Calculated properties

Within HSE06, Ti$_2$VNi (P4/mmm) is found to have a mean density of states in a window of roughly ±0.2 eV centred on E$_F$ of 0.785 states/eV per atom, an average v$_F$ of 4.208 10⁵ m/s, an elastic modulus C$_{11}$ of 144.6 GPa, an elastic modulus C$_{12}$ of 235.8 GPa, an elastic modulus C$_{13}$ of 122.2 GPa and an elastic modulus C$_{33}$ of 232.5 GPa. Within PBEsol, Fe5Al2 (R-3m) is found to have a mean density of states in a window of roughly ±0.2 eV centred on E$_F$ of 0.679 states/eV per atom, a near-E$_F$ spin polarization of -22.94 %, a shear modulus (VRH average) of 82.68 GPa, a Young's modulus (Voigt–Reuss–Hill average) of 215.1 GPa, an elastic modulus C$_{11}$ of 335.6 GPa and an elastic modulus C$_{12}$ of 120.7 GPa. Within r2SCAN, Ti2CoIn (F-43m) (remark: doubtful) is found to have a mean density of states in a window of roughly ±0.2 eV centred on E$_F$ of 0.716 states/eV per atom, an average v$_F$ of 1.625 10⁵ m/s, a near-E$_F$ spin polarization of 93.43 % and a maximum local spin moment of 1.493 μB. Within PBEsol, TaSb$_2$ (tantalum diantimonide) (P4/nmm) (on the lattice of HfSb2) is found to have a mean density of states in a window of roughly ±0.2 eV centred on E$_F$ of 0.557 states/eV per atom, an orientationally averaged unscreened plasma frequency of 3.811 eV, an unscreened plasma energy in the basal plane of 4.229 eV, a free-carrier plasma energy in the c direction of 2.791 eV, a bulk resistivity × MFP, directional mean of 18.19 10⁻¹⁶ Ω m² and a resistivity–mean free path product in the basal plane of 15.20 10⁻¹⁶ Ω m². Within r2SCAN, Mg5Cu3 (Cmmm) is found to have a mean density of states in a window of roughly ±0.2 eV centred on E$_F$ of 0.280 states/eV per atom. W$_3$Mo$_2$Ru (P4/mmm) was studied in LDA, where its mean density of states in a window of roughly ±0.2 eV centred on E$_F$ equals 0.933 states/eV per atom. LaAg$_3$Zn (Cm) was studied in BEEF-vdW, where its mean density of states in a window of roughly ±0.2 eV centred on E$_F$ equals 0.539 states/eV per atom. Within r2SCAN, Pt2Zn2Ga (P-3m1) is found to have a mean density of states in a window of roughly ±0.2 eV centred on E$_F$ of 0.386 states/eV per atom, an orientationally averaged unscreened plasma frequency of 6.870 eV, an unscreened plasma energy in the basal plane of 7.288 eV, a free-carrier plasma energy in the c direction of 5.944 eV, a bulk resistivity × MFP, directional mean of 9.398 10⁻¹⁶ Ω m² and a resistivity–mean free path product in the basal plane of 8.510 10⁻¹⁶ Ω m². CaLaAuCu (F$\bar{4}$3m) was studied in HSE06, where its mean density of states in a window of roughly ±0.2 eV centred on E$_F$ equals 0.549 states/eV per atom and its average v$_F$ equals 5.883 10⁵ m/s. Hf$_2$Nb$_5$ (R$\bar{3}$m) was studied in SG4, where its mean density of states in a window of roughly ±0.2 eV centred on E$_F$ equals 1.502 states/eV per atom. YPtGe3 (I4mm) was studied in HSE06, where its mean density of states in a window of roughly ±0.2 eV centred on E$_F$ equals 0.225 states/eV per atom. Within r2SCAN, VP$_2$ (vanadium diphosphide) (C2/m) (-0.8% uniaxial strain along [001]) is found to have a mean density of states in a window of roughly ±0.2 eV centred on E$_F$ of 0.125 states/eV per atom, an elastic strain energy of 0.888 meV atom⁻¹ and an applied uniaxial stress (σ > 0 for tension) of -2.664 GPa. Within r2SCAN+D3(BJ), PtTe$_2$ (platinum ditelluride) (P$\bar{3}$m1) is found to have a mean density of states in a window of roughly ±0.2 eV centred on E$_F$ of 0.410 states/eV per atom. Sc$_4$TiN$_4$ (I4/m) was studied in r2SCAN, where its mean density of states in a window of roughly ±0.2 eV centred on E$_F$ equals 0.412 states/eV per atom. Within WC, TaW2B6 (R-3m) (-1.5% uniaxial strain along [11-20], other dimensions held) is found to have a mean density of states in a window of roughly ±0.2 eV centred on E$_F$ of 0.301 states/eV per atom. 2H-tantalum(IV) selenide (P6$_3$/mmc) (-1.6% uniaxial strain along [1-100]) was studied in rVV10, where its mean density of states in a window of roughly ±0.2 eV centred on E$_F$ equals 0.856 states/eV per atom, its elastic strain energy equals 2.284 meV atom⁻¹ and its applied uniaxial stress (σ > 0 for tension) equals -2.020 GPa.